PBEsol ΔSCF on r²SCAN+rVV10 geometries run on hydroxylated monoclinic HfO2(001), with 7.6 bridging OH per nm², surface Hf atom (bonded to 6 O, and to 2 F of the adsorbate; 1.3 Å below the adsorbate-free surface's top heavy atom) beside reacted XeF2 (split into Xe (with no bond to the surface) and 2 × F (on Hf)), coverage 0.95 per nm² (remark: its lab check passed, but had no case like this; its calibration, in a metal, may not carry over; other products may be lower; less sure for a transition metal in a compound) finished: Hf 4f7/2 binding energy (referenced to the vacuum level of the adsorbate-free surface, calibrated to one measured line) = 21.45 eV